{"formula": "spinel MnSc2Se4", "xc": "r²SCAN", "mean on site force constant (Mn) [N/m]": 93, "mean on site force constant (Sc) [N/m]": 115, "mean on site force constant (Se) [N/m]": 106}
{"formula": "thallium(I) orthoborate", "sg": "P6_3/m", "xc": "r²SCAN", "mean on site force constant (Tl) [N/m]": 60, "mean on site force constant (B) [N/m]": 555, "mean on site force constant (O) [N/m]": 251}